Compound, System, Theory, Remark, Result
"heavily tin-doped BAs (F-43m, 2.3×10²¹ dopant atoms/cm³ on 6.25% of the boron sites)", "periodic neutral impurities, r2SCAN lattice of the undoped host, spin-orbit coupling neglected", r²SCAN, not checked against measurements; the Fermi level is uncertain, Fermi level position above the CBM 0.435 eV
wurtzite CdSe (P63mc) with Al on 2.78% of the Cd sites (4.9×10²⁰ cm⁻³), "periodic array of neutral dopants, at the undoped r2SCAN+rVV10 lattice, no spin-orbit coupling", r²SCAN, not checked against measurements, Fermi level position above the CBM 1.086 eV
"substitutionally Cl-doped MgZnO2 (Pmc21), Cl_O on 1.56% of the O sites, 6.6×10²⁰ cm⁻³", "ordered alloy, periodic array of neutral dopants, site beside 2 Mg and 2 Zn, at the undoped r2SCAN lattice, site symmetry m, no spin-orbit coupling", LAK on r2SCAN geometries, "not checked against measurements; another form is close in energy, and other methods may prefer it", εF − εc for the undoped host with a jellium background at matched electron concentration 0.741 eV
F-43m InSb host with germanium incorporated at 3.12% of the indium lattice positions (4.5×10²⁰ cm⁻³), "periodic doping, neutral charge state, lattice vectors held at pristine r2SCAN+rVV10 values, SOC off", LAK on r2SCAN geometries, not checked against measurements, rigid-band Fermi level above the CBM of the pristine host at the same electron density 0.861 eV; rigid-band density of states at the Fermi level of the undoped host at the same electron concentration 2.7e+21 per eV per cm³
InGaZnO4 (space group R3m) doped with 1.4×10²¹ cm⁻³ P on 11.1% of the Ga sites, "ordered uncharged dopants of point symmetry m, crystal with separate gallium and zinc layers, r2SCAN-optimized lattice of the undoped material, spin-orbit effects ignored", HSE06 on r2SCAN geometries, "not checked against measurements; another form is close in energy, and other methods may prefer it", Fermi level position above the CBM 1.983 eV
"α-phase Ga2O3 (R-3c) where F occupies 1.04% of the O sites, dopant density 6.5 × 10²⁰ cm⁻³", "periodic neutral impurities, r2SCAN lattice of the undoped host, spin-orbit coupling neglected", TASK on r2SCAN geometries, not checked against measurements, rigid-band Fermi level above the CBM of the pristine host at the same electron density 0.822 eV; rigid-band density of states at the Fermi level of the undoped host at the same electron concentration 1.4e+21 per eV per cm³
InSb (F-43m) with Te on 3.12% of the Sb sites (4.5×10²⁰ cm⁻³), "periodic array of neutral dopants, at the undoped r2SCAN+rVV10 lattice, no spin-orbit coupling", TASK on r2SCAN geometries, not checked against measurements; the sampled k-points may miss some valleys, εF − εc for the undoped host with a jellium background at matched electron concentration 0.991 eV
"α-Ga2O3:Ge (R-3c) with Ge_Ga on 6.25% of Ga sites, 2.6×10²¹ cm⁻³", "periodic neutral impurities, r2SCAN lattice of the undoped host, spin-orbit coupling neglected", HSE06 on r2SCAN geometries, not checked against measurements, rigid-band Fermi level above the CBM of the pristine host at the same electron density 1.841 eV; rigid-band density of states at the Fermi level of the undoped host at the same electron concentration 2.9e+21 per eV per cm³